{"formula": "WMo2S6", "sg": "Cm", "xc": "PBE+D3(BJ)", "average layer-to-layer distance [Å]": 6.000}
{"formula": "ZrTiSe₄", "sg": "P2/m, monoclinic", "xc": "PBE+D3(BJ)", "average layer-to-layer distance [Å]": 5.926}
{"formula": "Zr₂Se₃Te", "sg": "Cm, monoclinic", "xc": "PBE+D3(BJ)", "average layer-to-layer distance [Å]": 6.234}
{"formula": "AlTaTe₄", "sg": "P2/m, monoclinic", "xc": "PBE+D3(BJ)", "average layer-to-layer distance [Å]": 6.381}
{"formula": "SnPtSe₄", "sg": "C2/m, monoclinic", "xc": "PBE+D3(BJ)", "average layer-to-layer distance [Å]": 5.475}
{"formula": "MoTe2", "sg": "P21/m", "xc": "r2SCAN+D3(BJ)", "average layer-to-layer distance [Å]": 6.945}
{"formula": "VSnS₄", "sg": "P2/m, monoclinic", "xc": "PBE+D3(BJ)", "average layer-to-layer distance [Å]": 5.414}
{"formula": "WTiMo2Te8", "sg": "Pm", "xc": "PBE+D3(BJ)", "average layer-to-layer distance [Å]": 13.07}
{"formula": "Hf₄ZrS₁₀", "sg": "C2/m, monoclinic", "xc": "PBE+D3(BJ)", "average layer-to-layer distance [Å]": 5.751}
{"formula": "W₂SSe₃", "sg": "P2/m, monoclinic", "xc": "PBE+D3(BJ)", "average layer-to-layer distance [Å]": 6.321}
{"formula": "In₃GaTe₂Se₂", "sg": "Cm, monoclinic", "xc": "PBE+D3(BJ)", "average layer-to-layer distance [Å]": 8.550}
{"formula": "thorium tritelluride", "sg": "P2₁/m, monoclinic", "xc": "r2SCAN+D3(BJ)", "average layer-to-layer distance [Å]": 10.41}
{"formula": "BiSbSeTe₂", "sg": "C2/m, monoclinic", "xc": "PBE+D3(BJ)", "average layer-to-layer distance [Å]": 9.847}
{"formula": "TiSn₂S₆", "sg": "C2/m, monoclinic", "xc": "PBE+D3(BJ)", "average layer-to-layer distance [Å]": 5.707}
{"formula": "WMoS₄", "sg": "Cm, monoclinic", "xc": "PBE+D3(BJ)", "average layer-to-layer distance [Å]": 6.008}
{"formula": "MoPtS₃Se", "sg": "Pm, monoclinic", "xc": "rVV10", "average layer-to-layer distance [Å]": 6.218}
{"formula": "Bi4Sb2Te9", "sg": "C2/m", "xc": "PBE+D3(BJ)", "average layer-to-layer distance [Å]": 10.05}
{"formula": "Sb4As3Br3", "sg": "C2/m", "xc": "PBE+D3(BJ)", "average layer-to-layer distance [Å]": 9.384}
{"formula": "SnCuO₂", "sg": "P4mm, tetragonal", "case": "freestanding sheet, N = 3 layers", "xc": "rVV10", "remark": "doubtful", "average layer-to-layer distance [Å]": 4.383}
{"formula": "ZrSn₂Se₆", "sg": "C2/m, monoclinic", "xc": "rev-vdW-DF2", "average layer-to-layer distance [Å]": 6.139}
{"formula": "FeNiCl₄", "sg": "C2/m, monoclinic", "xc": "rev-vdW-DF2", "average layer-to-layer distance [Å]": 5.724}
{"formula": "TiSnS₄", "sg": "C2/m, monoclinic", "xc": "PBE+D3(BJ)", "average layer-to-layer distance [Å]": 5.585}
{"formula": "Mo₂SSe₃", "sg": "C2/m, monoclinic", "xc": "PBE+D3(BJ)", "average layer-to-layer distance [Å]": 6.299}
{"formula": "Bi4S3Te3", "sg": "C2/m", "xc": "PBE+D3(BJ)", "average layer-to-layer distance [Å]": 10.09}
{"formula": "Hf₄Se₃S₅", "sg": "Cm, monoclinic", "xc": "PBE+D3(BJ)", "average layer-to-layer distance [Å]": 5.932}
{"formula": "Sn₂SSe₂Te", "sg": "Pm, monoclinic", "xc": "r2SCAN+D3(BJ)", "average layer-to-layer distance [Å]": 6.350}
{"formula": "FeNbSe4", "sg": "Cm", "xc": "PBE+D3(BJ)", "average layer-to-layer distance [Å]": 6.257}
{"formula": "HfZrSeS5", "sg": "Pm", "xc": "PBE+D3(BJ)", "average layer-to-layer distance [Å]": 9.038}
{"formula": "Ta₂PdSe₆", "sg": "C2/m, monoclinic", "xc": "PBE+D3(BJ)", "average layer-to-layer distance [Å]": 6.051}
{"formula": "WMoS₂Te₂", "sg": "Cm, monoclinic", "xc": "r2SCAN+D3(BJ)", "average layer-to-layer distance [Å]": 6.580}
{"formula": "CoNiI4", "sg": "C2/m", "xc": "rev-vdW-DF2", "average layer-to-layer distance [Å]": 6.399}
{"formula": "YBi₂SbS₆", "sg": "Cm, monoclinic", "xc": "PBE+D3(BJ)", "average layer-to-layer distance [Å]": 9.065}